Calculated properties

r2SCAN predicts that an O atom (bonded to 1 In and 2 Ga; 3.94 Å from the defect) at an O vacancy holding two H (charge +2; as one H on metal and a hydroxyl; the missing O was bonded to 1 Ga and 3 Zn; nearest metals Zn at 1.8 Å, Zn at 1.9 Å, Zn at 2.1 Å, Ga at 2.4 Å and In at 3.4 Å) in amorphous mixed oxide of indium, gallium and zinc in the atomic proportions 1:2:1 (remark: such values missed their lab check; a learned potential made the glass) has a quadrupole coupling C_Q of ¹⁷O of 6.41 MHz and a field-gradient asymmetry η of 0.31.
RPBE//rev-vdW-DF2 predicts that surface-bound NbBr$_{3}$ on silicon-terminated NbSi$_{2}$(10$\bar{1}$2) (remark: the same calculation in rev-vdW-DF2 missed its lab check; the surface itself rearranges) has an adsorption energy (negative if bound) of -3.11 eV and a formation energy (against Nb(s), HBr(g) and H2(g)) of -3.86 eV.
RPBE predicts that Ti substituting for Si at the coincidence interface of C54 TiSi2(001) with Ta-terminated WC-type TaN(0001) (one antisite atom per 1.38 nm², matched at 7:19 surface cells, rotated by 4.2°, TaN strained by -1.2% and -1.8%, with a the shortest axis and c the longest) (remark: not checked against measurements; an idealized interface, with no sites tried inside the TaN; the antisite atom relaxes over 1 Å off that site) has a segregation energy from a substitutional site in bulk TiSi2 (negative if bound) (most stable site) of -0.91 eV.
PBEsol ΔSCF on r2SCAN+rVV10 geometries gives an O atom (in OS; bonded to S, and to Si of the surface) of reacted SOCl2 (split into OS (on Si) and 2 × Cl (on Si)) on clean Si(100)-p(2×2) with buckled dimers (coverage 0.85 × 10¹⁴ cm⁻²) (remark: not checked against measurements; other products may be lower) a core-level O 1s binding-energy shift (relative to O bonded to S in gaseous SOCl2) of -2.87 eV.
harmonic transition-state theory on rev-vdW-DF2 predicts that the surface reaction MoOBr(ads) → MoO(ads) + Br(ads) on the Mo/N-terminated (001) plane of β-Mo$_{2}$N (remark: this method missed its lab check on barriers; the saddle has no imaginary mode on a rigid slab) has a log10 of the forward rate constant in s⁻¹ (200 °C) of 5.0, a log10 of the forward rate constant in s⁻¹ (300 °C) of 6.4, a log10 of the forward rate constant in s⁻¹ (400 °C) of 7.3 and a log10 of the backward rate constant in s⁻¹ (300 °C, per site at unit coverages) of 11.6.
rev-vdW-DF2//r2SCAN+rVV10 predicts that HNMe2 adsorbed on a free monolayer of h-BN (coverage 0.74 × 10¹⁴ cm⁻², molecular state) (remark: not checked against measurements) has an adsorption energy (negative if bound) of -0.31 eV.
HSE06 on r2SCAN+rVV10 geometries predicts that a free-standing (011) film of 8 cation layers cut from polar orthorhombic (Pca21) HfO2 (polar axis c, with 1 × (NH2⁻ added on the positive face and H⁺ added on the negative face) per 37 Å² cell) (remark: not checked against measurements) has a surface energy (mean of both faces, relative to the crystal and free NH3 at 0 K) of 1.26 J/m2, an energy relative to the bulk monoclinic (P21/c) phase and free NH3 at 0 K of 438.4 meV per cation and an energy of the crystal that it was cut from relative to the bulk monoclinic (P21/c) phase of 72.4 meV per cation.
B3LYP-D4/C-PCM predicts that TS2 (Ge–O hydrolysis by H2O, GeO$_{2}$ model cluster Ge(OH)$_{3}$-OGe(OH)$_{3}$, aqueous phase) (3 further explicit waters, in pure water, associative path; at this point: H transfer) has a Ge-O distance (bond to the leaving group) of 1.895 Å and a magnitude of the imaginary frequency of 424 cm-1.
PBEsol predicts that a 6-atom Mo cluster on Ru(0001) (lowest form found, unreacted with the surface) (remark: the same calculation in r2SCAN+rVV10 missed its lab check) has a binding energy per atom against isolated adatoms (positive if bound) of 0.17 eV, an energy to detach one atom as an isolated adatom of 0.35 eV, an energy per atom relative to the bulk metal of 0.84 eV, a binding energy per atom against free atoms (positive if bound) of 6.28 eV, an energy to split into adsorbed clusters of 4 and 2 atoms of 0.93 eV and an energy to split into adsorbed clusters of 3 and 3 atoms of 0.77 eV.
PBEsol gives wurtzite GaN with B on 4.17% of the cation sites ((0001) film at -3% biaxial strain, one quasi-random Ga46B2N48 cell, uniform polarization reversal through the layered hexagonal structure) (remark: not checked against measurements) a switching barrier of 610.4 meV per formula unit and an energy of the reversed state relative to the start, with the dopants left in place of 0.0 meV per formula unit.
PBE0-D3(BJ) gives gaseous Mn2(CO)10 a dipole moment of 0.00 D, a HOMO energy of -6.98 eV, a computed HOMO-LUMO gap of 4.88 eV, a zero-point energy of 234.6 kJ/mol, a standard entropy at 298 K of 653 J/(mol K) and a harmonic wavenumber of the strongest infrared band of 2127 cm-1.
PBEsol + transition-state theory with r2SCAN vibrations predicts that substitutional Ir on the Al sublattice paired with a single Al vacancy in Al-Ir compound Al$_{3}$Ir in P6$_{3}$/mmc (remark: the same calculation in r2SCAN missed its lab check on diffusion in compounds; a lower path may exist; a lower form of the defect may exist; the crystal distorts easily, so it may depend on the cell) has a log10 of the defect's own diffusion coefficient in cm²/s at 300 °C (along c) of -21.7.
HSE06 on r2SCAN+rVV10 geometries predicts that lanthanum-doped wurtzite Al$_{0.83}$Sc$_{0.17}$N (2.08% of cation sites) (σ = 0, Al$_{39}$Sc$_{8}$LaN$_{48}$ SQS (one configuration), lowest path found for P reversal of 48 f.u., no constraint on the path) (remark: not checked against measurements) has a switching barrier of 68.5 meV per formula unit.
r2SCAN predicts that a free-standing (110) nanofilm (thickness 5.06 nm) of Cu in Fm$\bar{3}$m (thickness of 40 atomic planes) has a density of states at the Fermi level of 0.301 states/(eV atom).
PBEsol + non-self-consistent spin-orbit coupling on rescaled r2SCAN geometries gives a free-standing (110) nanofilm (thickness 1.89 nm) of Rh-Al compound RhAl in Pm$\bar{3}$m (d = 9 ML, current parallel to [1$\bar{1}$0], T = 300 K) (remark: not checked against measurements) a ballistic conductance per width (Fermi level shifted by -0.2 eV) of 8.47 G₀/nm, a ballistic conductance per width (Fermi level shifted by -0.1 eV) of 7.74 G₀/nm, a ballistic conductance per width (Fermi level shifted by +0.1 eV) of 8.79 G₀/nm and a ballistic conductance per width (Fermi level shifted by +0.2 eV) of 10.4 G₀/nm.
r2SCAN+rVV10 predicts that layered hexagonal Ga$_{0.75}$Sc$_{0.25}$N alloyed with Gd (2.08% of the cation sublattice), flat layers imposed (cell and ions relaxed to zero stress, single Ga$_{35}$Sc$_{12}$GdN$_{48}$ SQS cell) has an effective coordination number of N of 4.0 and a mean bond length of N of 2.023 Å.